Calculated properties

Q: What does r²SCAN give for a (11-20) slab of CsHgTlCl6 (P312) (film 3.4 angstroms in thickness)?
A: The ionization energy is 7.6 eV.

Task: estimate the B1WC result for a Sn-for-Sb substitution (SnSb) in Sr3SbBr3 (Pm-3m) (1 out of 4) (remark: doubtful).
Answer: total magnetization of the cell 0.250 μB and maximum local spin moment 0.072 μB

Task: estimate the PBEsol+DMFT result for Mn3Si (Fm-3m).
Answer: highest long-lived on-site d-electron moment in the paramagnetic (PM) phase 2.226 μB and maximum equal-time d-shell moment 2.699 μB

Task: estimate the PBEsol result for InAl2BP4 (Amm2).
Answer: θD^el 472.4 K

Q: What does HSE06 give for a neutral vacant Cr site (VCr) in NbCr (Pm-3m) (32-atom supercell, Cr-rich conditions) (remark: doubtful: it includes the strain energy of another functional's geometry)?
A: The E_form is 1.2 eV.

Task: estimate the HSE06 result for a W-for-vanadium substitution (W(V)) in wolframite-type InVO4 (P2/c) (1 out of 4).
Answer: calculated largest spacing between adjacent energy levels near the Fermi level 1.828 eV, calculated occupied-unoccupied gap 1.197 eV, total magnetization of the cell 1 μB and maximum local spin moment 0.906 μB

Task: estimate the HSE03+SOC result for a (001) slab of AuCuSeS3 (P21/m) (film 22.9 angstroms in thickness).
Answer: calculated lowest direct band-gap energy E_dir 1.526 eV

Task: estimate the EAM (force field) result for a (010) slab of CoNiCu4 (Cm) (film 6.1 angstroms in thickness).
Answer: surface formation energy 1.8 J/m²

Task: estimate the TASK result for Ir substituting for Co (site 1 of 3) in Co3Cu2Al2 (R3m) (16.7% Ir).
Answer: DOS near EF (about ±0.4 eV) 0.655 states/eV per atom, spin polarization ratio near the Fermi energy -54.09 %, total magnetization of the cell 9.495 μB and maximum local spin moment 2.099 μB

Task: estimate the r²SCAN+rVV10 result for a (101) slab of Ti4FeRh (P4/mmm) (film 5.7 angstroms in thickness) (remark: doubtful: it includes the strain energy of another functional's geometry).
Answer: surface formation energy 2.7 J/m²

Q: What does r²SCAN give for a neutral Yb interstitial in YbPdBi (F-43m) (24-atom cell) (remark: doubtful)?
A: The DOS near EF (about ±0.4 eV) is 5.576 states/eV per atom.

Task: estimate the LDA (VWN) result for the (0001) surface of PdCu3Ga3 (P63/m) (10.4 Å film).
Answer: DOS near EF (about ±0.2 eV) 0.399 states/eV per atom